{"compound": "W(CH3NCH2)(N(CH3)2) adsorbed on Si-terminated tetragonal WSi2(112)", "method": "rev-vdW-DF2", "d_min(W–Si), adsorbate W to surface Si [Å]": 2.50, "shortest bond between an W atom of the adsorbate and an W atom of the surface [Å]": 3.08, "d_min(C–Si), adsorbate C to surface Si [Å]": 1.93, "d_min(N–Si), adsorbate N to surface Si [Å]": 1.86, "maximum W-N bond length within the adsorbate [Å]": 2.25, "maximum C-N bond length within the adsorbate [Å]": 1.48}
{"compound": "W(CO)₆ on clean CoSi₂(111) with a Si-Co-Si trilayer termination", "system": "adsorbed as the whole molecule, 0.91 per square nanometre", "method": "r²SCAN+rVV10", "remark": "partly dissociated, with a bond stretched by over 18%; at best metastable, as a reacted form is lower in r2SCAN+rVV10", "d_min(W_ads-Si_surf) [Å]": 2.60, "d_min(C_ads-Si_surf) [Å]": 1.97, "d_min(C_ads-Co_surf) [Å]": 1.81, "d_min(O_ads-Si_surf) [Å]": 1.75, "largest adsorption-induced change in W-C bond length [Å]": 0.470, "largest adsorption-induced change in C-O bond length [Å]": 0.247}
{"compound": "W(CO)6 adsorbed on bare C54-TiSi2(001)", "system": "coverage 0.64 per nm², intact", "method": "r²SCAN+rVV10", "remark": "the thin slab distorts; the surface is metastable, as it has a lower form; at best metastable, as a reacted form is lower in r2SCAN+rVV10", "d_min(W_ads-Si_surf) [Å]": 2.67, "d_min(C_ads-Ti_surf) [Å]": 2.16, "d_min(C_ads-Si_surf) [Å]": 1.90, "d_min(O_ads-Ti_surf) [Å]": 1.89, "largest adsorption-induced change in W-C bond length [Å]": 0.276, "largest adsorption-induced change in C-O bond length [Å]": 0.255}